DFT results

* InCu₆Ag (P6̄m2), neutral C in an interstitial position (Cᵢ), 24-atom simulation cell: DFT-HSE06 DOS within ~0.4 eV of EF 0.207 states/eV per atom
* kesterite copper zinc tin sulfide, Pd incorporated on the Zn sublattice (Pd_Zn), sublattice concentration 1/4: DFT-HSE06 (remark: doubtful) net μ_spin per cell 0.000 μ_B
* SnVZrSe₆ (Cm): r²SCAN+D3(BJ) mean spacing of neighbouring layers 6.047 Å
* Zr8C4O (P-4m2), neutral O interstitial, 26-atom cell, from the pure elements: r²SCAN+rVV10 E_f -5.99 eV
* WV₆O₁₂(101̄1) surface (R3̄), d_slab = 11.2 Å: DFT-r2SCAN mean nearest-neighbor separation 1.907 Å, slab thickness between the outermost nuclei 10.38 Å, min. internuclear distance 1.735 Å
* Hg₃SnSe₄(100) surface (I4̄2m), d_slab = 15.7 Å: DFT-r2SCAN surface energy σ 0.24 J m-2
* TlMoOI₄ (C2), 2D form, 3-layer: PBEsol+DMFT (remark: not the ground state) largest long-lived d-shell local moment in the paramagnetic state 0.932 μ_B, maximum short-time (τ = 0) d-shell moment 1.796 μ_B
* Ga₂InTe₃ (Cm), 2D form, 2-layer: r²SCAN+D3(BJ) mean nearest-neighbor separation 2.617 Å, vertical distance between the top and bottom atoms 13.14 Å, mean spacing of neighbouring layers 7.646 Å